Simulation summary

silanol-terminated SiO2 (α-cristobalite, (101) face) with 4.9 single ≡Si–OH sites per nm², C atom (in C7H9O2Si; bonded to 2 C and Si) of the adsorbed product of the step O-SiPh(OMe)2* + H2O → O-SiPh(OH)(OMe)* + MeOH (earlier: SiPh(OMe)3 binds at O-H and loses OMe as MeOH), 0.61 nm⁻² coverage by r²SCAN ΔSCF on r²SCAN+rVV10 geometries (remark: its lab check passed, but had no case like this; the product may have lower forms) -> core-level C 1s binding energy (from the vacuum level of the adsorbate-free surface, calibrated to one measured line) 289.73 eV